* ordered Zn0.875Cd0.125S0.25Se0.25Te0.5 in Pm: DFT-PBE (remark: doubtful: it includes the strain energy of another functional's geometry) energy of mixing ΔE_mix (reference states: Cd4SSeTe2 and Zn4SSeTe2, both in space group R3m) 6.495 meV atom⁻¹